First-principles data

compound & case & theory & remark & log10 of the forward rate constant in s⁻¹ at 200 °C & log10 of the forward rate constant in s⁻¹ at 300 °C & log10 of the forward rate constant in s⁻¹ at 400 °C & log10(k$_{rev}$/s⁻¹) at 300 °C, per site at unit coverages \\
\hline
MoOCl(ads) → MoCl(ads) + O(ads) on the Mo(110) surface & - & harmonic transition-state theory on rev-vdW-DF2 & this method missed its lab check on barriers & 7.4 & 8.3 & 9.0 & 8.1 \\
reaction Al(Me-amd)(CH3)* → Al(CH3)* + Me-amd* on Ru(0001) & Me-amd: N,N'-dimethylacetamidinate & harmonic transition-state theory on RPBE//rev-vdW-DF2 & - & 12.1 & 12.4 & 12.6 & 9.0 \\